Simulation summary

According to r2SCAN+rVV10, Ga2Te3 in I-4 has a bulk modulus of 33 GPa. At the PBEsol level, Ti₅CN₃ in R3, rhombohedral shows a bulk modulus of 235 GPa. According to r²SCAN, Li₂PdGa in F-43m, cubic has a bulk modulus of 75 GPa. According to r²SCAN, MoBO₃ in R-3c, rhombohedral has a bulk modulus of 197 GPa. According to r2SCAN+rVV10, Be₂SiC₂ in P-4m2, tetragonal has a bulk modulus of 220 GPa. At the r²SCAN level, Li₇MgGa₃Al₄O₁₅ in C2/m, monoclinic shows a bulk modulus of 151 GPa. According to r²SCAN, Sc₃Hf₂Sn₃ in P6₃/mcm, hexagonal has a bulk modulus of 95 GPa. According to r²SCAN, CoPt₃Cu in R3m, rhombohedral has a bulk modulus of 230 GPa. At the r²SCAN level, Cs2MgHg2Te4 in Ibam shows a bulk modulus of 15 GPa. According to r2SCAN+rVV10, Bi₃O₄I in P4/mmm, tetragonal has a bulk modulus of 72 GPa. According to r2SCAN+U, CuTcO₄ in Fd-3m, cubic has a bulk modulus of 82 GPa. At the r²SCAN level, Ta₂ReGe in P4/nmm, tetragonal shows a bulk modulus of 220 GPa. According to r²SCAN, CoNi3Pt2 in P2/m has a bulk modulus of 216 GPa. At the r²SCAN level, IrBe in P-6m2, hexagonal shows a bulk modulus of 253 GPa. According to r2SCAN+U+rVV10, Mn4H17P9O23 in P1 has a bulk modulus of 15 GPa. According to r²SCAN, YZrPt₂ in Amm2, orthorhombic has a bulk modulus of 140 GPa. At the r²SCAN level, Na₁₅AuMo₈O₃₂ in C2/m, monoclinic shows a bulk modulus of 57 GPa. At the r2SCAN+rVV10 level, RhSbS in P2₁3, cubic shows a bulk modulus of 137 GPa. At the r²SCAN level, Ta₃Ir₄Ga in P2/m, monoclinic shows a bulk modulus of 273 GPa. According to r²SCAN, Ba₃SiO₄ in I4/mcm, tetragonal has a bulk modulus of 62 GPa. According to r²SCAN, Sc₆Al₄N₃ in C2/m, monoclinic has a bulk modulus of 117 GPa. At the r²SCAN level, CaSnO₃ in R-3, rhombohedral shows a bulk modulus of 138 GPa. In the lab, CaSnO3 (Pnma) shows a bulk modulus of 163 GPa. At the r²SCAN level, Ni₃Al₃Si₄ in Im-3m, cubic shows a bulk modulus of 149 GPa. According to r²SCAN, TiWMnCo₃Ge₃ in Pmn2₁, orthorhombic has a bulk modulus of 164 GPa.